Formula, System, Functional, Remark, Result
bare TiN(100) surface, "N atom (bonded to 2 C and Si) of intact adsorbed SiH(NMe2)3, surface concentration Γ = 0.86 nm⁻²", PBEsol ΔSCF on r²SCAN+rVV10 geometries, "its lab check passed, but had no case like this; the hole is probably overscreened in this small cell", nitrogen 1s electron binding energy below the Fermi level after calibration against a single experimental peak 399.43 eV; N 1s core-level shift with respect to the substrate line 1.99 eV
bare Ir(111), "N atom (bonded to 2 C and Zr; one of 2 alike) of intact adsorbed Zr(NMe2)4, coverage 0.98 per nm²", r²SCAN ΔSCF on r²SCAN+rVV10 geometries, "its lab check passed, but had no case like this", nitrogen 1s electron binding energy below the Fermi level after calibration against a single experimental peak 397.35 eV